At the r2SCAN+rVV10 level, ScSbS3 in #11 shows a frequency of the lowest Γ-point optical mode of 60 1/cm, a top of the phonon spectrum at Γ with the LO–TO correction applied of 356 1/cm and a mean wavenumber of the polar vibrational modes of 170 1/cm. According to r2SCAN+U, ZrV2O6 in #8 has a frequency of the lowest Γ-point optical mode of 118 1/cm. According to r2SCAN+U, FeVMoO7 in #2 has a frequency of the lowest Γ-point optical mode of 53 1/cm. At the r2SCAN+rVV10 level, Ba3Ge2As4 in P21/c shows a frequency of the lowest Γ-point optical mode of 32 1/cm, a top of the phonon spectrum at Γ with the LO–TO correction applied of 261 1/cm and a largest principal static dielectric constant of 20.4. At the DFT (r2SCAN) level, BaZnIn6 in #123 shows a frequency of the lowest Γ-point optical mode of -30 1/cm and a maximum phonon frequency ω_max at the Gamma point (no NAC) of 172 1/cm. According to r2SCAN+rVV10, MnGa2Se4 in #82 has a frequency of the lowest Γ-point optical mode of 76 1/cm. At the r2SCAN+rVV10 level, InSbTe3 in #160 shows a frequency of the lowest Γ-point optical mode of 38 1/cm, a top of the phonon spectrum at Γ with the LO–TO correction applied of 170 1/cm and a mean wavenumber of the polar vibrational modes of 62 1/cm. According to r2SCAN+U, Mn2Ti3O8 in #12 has a frequency of the lowest Γ-point optical mode of 103 1/cm. According to r2SCAN+U, Li2Al2CrSbO8 in #8 has a frequency of the lowest Γ-point optical mode of 129 1/cm. According to r2SCAN+rVV10, Er3GaS6 in #36 has a frequency of the lowest Γ-point optical mode of 70 1/cm, a top of the phonon spectrum at Γ with the LO–TO correction applied of 391 1/cm and a mean wavenumber of the polar vibrational modes of 183 1/cm. At the r2SCAN+rVV10 level, Na2Pt(OH)6 in P-3 shows a frequency of the lowest Γ-point optical mode of 114 1/cm, a top of the phonon spectrum at Γ with the LO–TO correction applied of 3611 1/cm and an out-of-plane static relative permittivity ε_r of 7.49. At the r2SCAN+rVV10 level, Li4SnSe4 in #62 shows a frequency of the lowest Γ-point optical mode of 22 1/cm, a top of the phonon spectrum at Γ with the LO–TO correction applied of 436 1/cm and a Pekar factor 1/ε_∞ − 1/ε_0 of 0.1064. At the r2SCAN+U level, SrCaCuO3 in Imm2 shows a frequency of the lowest Γ-point optical mode of 108 1/cm. At the DFT (r2SCAN) level, La5Si3 in #140 shows a frequency of the lowest Γ-point optical mode of 23 1/cm and a maximum phonon frequency ω_max at the Gamma point (no NAC) of 285 1/cm. According to r2SCAN+rVV10, sphalerite-type CdTe has a frequency of the lowest Γ-point optical mode of 140 1/cm and a top of the phonon spectrum at Γ with the LO–TO correction applied of 166 1/cm. At the r2SCAN+U level, zircon-type GdVO4 shows a frequency of the lowest Γ-point optical mode of 88 1/cm.